Simulation summary

According to SevenNet-0 (machine-learned potential), the Mo-Ni compound Mo8Ni (I4/mmm) has a compression modulus of 245 GPa.